{"compound": "Ba2YO3F", "space_group": "P4/nmm", "system": "(100) surface plane, 8.7 Å thick layer", "method": "r2SCAN+D3(BJ)", "electron affinity χ [eV]": 0.71}
{"compound": "La8Al2Ge", "space_group": "C2/m", "system": "(001) surface plane, 13.4 Å thick layer", "method": "DFT (PBEsol)", "electron work function [eV]": 2.85}
{"compound": "RhPtGe2", "space_group": "Pmn21", "method": "r2SCAN meta-GGA", "average DOS within approximately ±0.4 eV of the Fermi level [states/eV per atom]": 0.213}
{"compound": "PtAu5Cu6", "space_group": "Immm", "system": "(001) surface plane, 11.8 Å thick layer", "method": "DFT (PBEsol)", "remark": "doubtful", "average DOS within approximately ±0.2 eV of the Fermi level [states/eV per atom]": 0.298}
{"compound": "Rb2Na2Cu2SbP", "space_group": "Pm", "method": "MACE-MPA-0 (machine-learned potential)", "remark": "doubtful", "Debye temperature (elastic) [K]": 185.5}
{"compound": "Cu2Al3", "space_group": "P-3m1", "system": "Na substituting for Al (11-fold site), 1 in 27", "method": "r2SCAN meta-GGA", "cell length a [Å]": 4.120, "lattice parameter c [Å]": 5.001, "average nearest-neighbor distance at the 11-coordinate dopant site [Å]": 2.804, "relative change in mean atomic volume [%]": 1.039}
{"compound": "RbHgF2Br", "space_group": "P21/m", "system": "(110) surface plane, 7.8 Å thick layer", "method": "r2SCAN meta-GGA", "ionization potential [eV]": 6.97}
{"compound": "Lu2C3N6", "space_group": "R32", "system": "As substituting for N, 1 in 18", "method": "DFT (PBEsol)", "energy of substitution [eV]": 2.71}
{"compound": "SrPdIn4", "space_group": "P21/m", "system": "silver dopant on a palladium site (AgPd), 1 in every 4 substituted", "method": "DFT (PBEsol)", "remark": "doubtful", "energy of substitution [eV]": 1.03}
{"compound": "LaWO4", "space_group": "C2/c", "method": "PET-OMAD-S (machine-learned potential)", "modulus of rigidity (Hill average) [GPa]": 31.28, "VRH-averaged elastic modulus E [GPa]": 86.31, "highest Γ-point phonon frequency of the simulation cell [1/cm]": 764.3, "Hill-averaged Poisson ratio": 0.380, "speed of sound (longitudinal, polycrystalline) [km/s]": 4.544, "shear sound speed (polycrystalline) [km/s]": 2.001}
{"compound": "CaInF6", "space_group": "Fm-3m", "system": "(001) surface, 17.2 Å film", "method": "DFT (PBEsol)", "calculated band-gap energy [eV]": 0.00}
{"compound": "Ba2LaAu", "space_group": "P4mm", "system": "(110) surface, 13.8 Å film", "method": "BEEF-vdW", "remark": "doubtful: it includes the strain energy of another functional's geometry", "surface energy γ [J/m²]": 0.44}
{"compound": "WMo2Se4Te2", "system": "sulfur dopant on a selenium site (SSe) (site 2 of 4) in a sheet, 1 in every 12 substituted", "method": "r2SCAN meta-GGA", "cell length a [Å]": 3.393, "b-axis lattice constant [Å]": 17.57, "out-of-plane distance between the outermost atoms [Å]": 3.617, "average nearest-neighbor distance at the 3-coordinate dopant site [Å]": 2.404, "relative change in area per atom [%]": -0.545}
{"compound": "Ag4ZnIn2", "space_group": "C2/m", "system": "(001) surface plane, 14.6 Å thick layer", "method": "DFT (PBEsol)", "electron work function [eV]": 4.07}
{"compound": "Pd5SnSe2", "space_group": "I4/mmm", "system": "atomically thin sheet, 1L", "method": "HSE06+D3(BJ)", "calculated band-gap energy [eV]": 0.00}
{"compound": "TaCrAlC", "system": "slab model of the (10-10) surface, ≈8-Å-thick layer with the outermost Al substituted by Si, indices in the ordered crystal's lattice basis", "method": "HISS", "net magnetic moment μ [Bohr magnetons per atom]": 0.56}
{"compound": "BaCu6SeTe6", "space_group": "P2", "system": "iodine dopant on a tellurium site (ITe) (site 2 of 4), 1 in every 12 substituted", "method": "r2SCAN meta-GGA", "cell length a [Å]": 6.932, "b-axis lattice constant [Å]": 6.999, "lattice parameter c [Å]": 7.076, "average nearest-neighbor distance at the 3-coordinate dopant site [Å]": 2.979, "relative change in mean atomic volume [%]": 0.657}
{"compound": "matlockite-type yttrium oxide chloride", "system": "(100) surface plane, 5.8 Å thick layer", "method": "DFT-LDA", "electron affinity χ [eV]": 2.56}
{"compound": "Sr2PtPd3", "space_group": "R-3m", "system": "neutral Pt vacancy, 24-atom cell, from the pure elements", "method": "OFR2", "remark": "doubtful: it includes the strain energy of another functional's geometry", "defect formation enthalpy ΔHf [eV]": 2.37}
{"compound": "Mg3Y3Ir2Zn", "space_group": "P31m", "system": "neutral zinc self-interstitial (Zn(i)), 27-site supercell, all Δμ = 0 relative to the elemental phases", "method": "DFT-LDA", "remark": "doubtful: it includes the strain energy of another functional's geometry", "defect formation enthalpy ΔHf [eV]": 0.97}
{"compound": "1T-silicon ditelluride", "method": "HSE06 hybrid DFT", "average DOS within approximately ±0.4 eV of the Fermi level [states/eV per atom]": 0.353}
{"compound": "Ga2B5N6As", "space_group": "Cm", "system": "neutral boron vacancy (VB) (site 3 of 5), 42-site supercell, all Δμ = 0 relative to the elemental phases", "method": "DFT (PBEsol)", "defect formation enthalpy ΔHf [eV]": 2.72}
{"compound": "Ti2Co2Cu", "space_group": "P4/mbm", "method": "vdW-DF2", "remark": "doubtful: it includes the strain energy of another functional's geometry", "ΔEf [eV/atom]": -0.21}
{"compound": "Ti3Ru2Cu", "space_group": "P4/mmm", "method": "PET-OMAD-S (machine-learned potential)", "remark": "without LO-TO splitting", "top zone-centre optical mode [1/cm]": 319}